Calculated properties

Formula & System & Method & Remark & Result \\
\hline
amorphous Al2O3 bearing 7.2 fluorine atoms per square nanometer & Cl atom (bonded to Si, and to Al of the surface) of intact adsorbed SiHCl3, 0.90 nm⁻² coverage & HSE06 ΔSCF on r2SCAN+rVV10 geometries & its lab check passed, but had no case like this; one small patch, and a learned potential made the glass; the surface is metastable, as it has a lower form; at best metastable, as a reacted form is lower & Cl 2p3/2 binding energy (referenced to the vacuum level of the adsorbate-free surface, calibrated to one measured line) 207.03 eV \\
hydroxylated wurtzite ZnO(0001), with 5.6 bridging OH per nm² & Cl atom (in ClF2; bonded to 2 F, and to O of the surface) of reacted ClF3 (split into ClF2 (on O and Zn) and F (on Zn)), coverage 0.92 per nm² & HSE06 ΔSCF on r2SCAN+rVV10 geometries & its lab check passed, but had no case like this; the slab has an unscreened polarization field; the slab's own field lowers the top's lines by roughly 0.2 eV against the substrate's; other products may be lower; less sure, as electrons probably drifted into a level that the hole pulls down & Cl 2p3/2 binding energy (referenced to the vacuum level of the adsorbate-free surface, calibrated to one measured line) 207.25 eV \\
bare (010) surface of NiSi (space group Pnma, b < a and b < c) & Cl atom (bonded to Si, and to Ni of the surface) of intact adsorbed SiCl2, 0.89 nm⁻² coverage & PBEsol ΔSCF on r2SCAN+rVV10 geometries & its lab check passed, but had no case like this; the thin slab distorts; the surface is metastable, as it has a lower form; at best metastable, as a reacted form is lower & BE(Cl 2p3/2) relative to the Fermi edge with single-line experimental calibration 199.23 eV \\
pristine GaAs(110) & Cl atom (bonded to Ga of the surface) of the adsorbed product of the step TiCl4 → TiCl3* + Cl*, 0.74 nm⁻² coverage & r2SCAN ΔSCF on r2SCAN+rVV10 geometries & its lab check passed, but had no case like this; the product may have lower forms & Cl 2p3/2 binding energy (referenced to the vacuum level of the adsorbate-free surface, calibrated to one measured line) 202.85 eV \\
bare (100) face of diamond, reconstructed 2×1 with symmetric dimers & Cl atom (bonded to C of the surface) of reacted SiCl4 (split into Cl3Si (on C) and Cl (on C)), 0.99 nm⁻² coverage & PBEsol ΔSCF on r2SCAN+rVV10 geometries & its lab check passed, but had no case like this; other products may be lower & Cl 2p3/2 binding energy (referenced to the vacuum level of the adsorbate-free surface, calibrated to one measured line) 205.09 eV \\
bare monoclinic ZrO2(-111) & Cl atom (in Cl5W; bonded to W; Cl-W 2.31 Å) of reacted WCl6 (split into Cl5W (on O and Zr) and Cl (on Zr)), coverage 0.75 per nm² & r2SCAN ΔSCF on r2SCAN+rVV10 geometries & its lab check passed, but had no case like this; other products may be lower; less sure, as electrons probably drifted into a level that the hole pulls down & Cl 2p3/2 binding energy (referenced to the vacuum level of the adsorbate-free surface, calibrated to one measured line) 204.22 eV \\
AlN(0001) with a 3:4 ratio of adsorbed F to top-layer Al & Cl atom (bonded to B, and to Al of the surface; one of 2 alike) of intact adsorbed BCl3, 1.00 nm⁻² coverage & HSE06 ΔSCF on r2SCAN+rVV10 geometries & its lab check passed, but had no case like this; the slab has an unscreened polarization field; the slab's own field lowers the top's lines by roughly 0.55 eV against the substrate's; a bond of the surface opens & Cl 2p3/2 binding energy (referenced to the vacuum level of the adsorbate-free surface, calibrated to one measured line) 206.63 eV \\
pristine InP(110) & Cl atom (bonded to In of the surface) of the adsorbed product of the step TiCl4 → TiCl3* + Cl*, 0.68 nm⁻² coverage & r2SCAN ΔSCF on r2SCAN+rVV10 geometries & its lab check passed, but had no case like this; the product may have lower forms & Cl 2p3/2 binding energy (referenced to the vacuum level of the adsorbate-free surface, calibrated to one measured line) 202.54 eV \\
TiO2(110) (rutile, clean surface) & Cl atom (bonded to Ti of the surface) of reacted MoO2Cl2 (split into ClMoO2 (on O and Ti) and Cl (on Ti)), 0.87 nm⁻² coverage & PBEsol ΔSCF on r2SCAN+rVV10 geometries & its lab check passed, but had no case like this; other products may be lower & Cl 2p3/2 binding energy (referenced to the vacuum level of the adsorbate-free surface, calibrated to one measured line) 203.90 eV \\
clean m-HfO2(-111) & Cl atom (in Cl2Si; bonded to Si, and to Hf of the surface) of the adsorbed product of the step SiCl3* → SiCl2* + Cl* (earlier: Si2Cl6 dissociates at its bond to SiCl3; SiCl3 = trichlorosilyl), 0.76 nm⁻² coverage & HSE06 ΔSCF on r2SCAN+rVV10 geometries & its lab check passed, but had no case like this; the product may have lower forms & Cl 2p3/2 binding energy (referenced to the vacuum level of the adsorbate-free surface, calibrated to one measured line) 205.47 eV \\
Ru(0001) with one hcp-bound O atom per four top-layer Ru atoms (2×2 periodicity) & Cl atom (in CH3ClSi; bonded to Si, and to Ru of the surface) of reacted SiMeCl3 (split into CH3ClSi (on O and Ru) and 2 × Cl (on Ru)), 0.99 nm⁻² coverage & r2SCAN ΔSCF on r2SCAN+rVV10 geometries & its lab check passed, but had no case like this; other products may be lower & BE(Cl 2p3/2) relative to the Fermi edge with single-line experimental calibration 198.74 eV \\
clean (110) surface of molybdenum & Cl atom (bonded to W) of intact adsorbed WOCl4, 0.89 nm⁻² coverage & PBEsol ΔSCF on r2SCAN+rVV10 geometries & its lab check passed, but had no case like this; partly dissociated, with a bond stretched by over 18%; at best metastable, as a reacted form is lower; a charge-transfer final state, so the main line may lie higher & BE(Cl 2p3/2) relative to the Fermi edge with single-line experimental calibration 197.83 eV \\
Ir(111) with a quarter monolayer of O adsorbed at fcc hollows in a (2×2) pattern & Cl atom (in ClSn; bonded to Sn) of reacted SnCl4 (split into ClSn (on Ir) and 3 × Cl (on Ir)), 0.98 nm⁻² coverage & RPBE ΔSCF on r2SCAN+rVV10 geometries & its lab check passed, but had no case like this; other products may be lower & BE(Cl 2p3/2) relative to the Fermi edge with single-line experimental calibration 197.79 eV \\
pristine GaN(10-10) & Cl atom (bonded to Al, and to Ga of the surface; one of 2 alike) of intact adsorbed AlCl3, 1.01 nm⁻² coverage & r2SCAN ΔSCF on r2SCAN+rVV10 geometries & its lab check passed, but had no case like this; at best metastable, as a reacted form is lower & Cl 2p3/2 binding energy (referenced to the vacuum level of the adsorbate-free surface, calibrated to one measured line) 204.03 eV \\
zinc-blende ZnS(110) at one H2S per top Zn, of which 1/3 have split into SH and H & Cl atom (bonded to Mo; one of 2 alike) of intact adsorbed MoO2Cl2, 0.82 nm⁻² coverage & HSE06 ΔSCF on r2SCAN+rVV10 geometries & its lab check passed, but had no case like this; the surface is metastable, as it has a lower form & Cl 2p3/2 binding energy (referenced to the vacuum level of the adsorbate-free surface, calibrated to one measured line) 203.55 eV \\
bare cubic TaN(100), distorted & Cl atom (bonded to Ta, and to Ta of the surface; one of 4 alike) of intact adsorbed TaCl5, coverage 0.65 per nm² & PBEsol ΔSCF on r2SCAN+rVV10 geometries & its lab check passed, but had no case like this; the thin slab distorts; the surface is metastable, as it has a lower form; the slab is probably too thin, so it may be 0.4 eV off & BE(Cl 2p3/2) relative to the Fermi edge with single-line experimental calibration 199.43 eV \\